Simulation summary

GaN, (Mn_Ga + F_N) complex, charge +2, spin 2, about Cs symmetry, nucleus: Ga with 4 N at 1.94 to 1.98 Å, 3.14 Å from the atom with the most spin, mean of 2 alike
functional: HSE06
remark: the isotropic part lacks core polarization
gallium-69 contact hyperfine constant: 16.1 MHz
dipolar hyperfine coupling T(⁶⁹Ga) (A∥ = A_iso + 2T): 1.19 MHz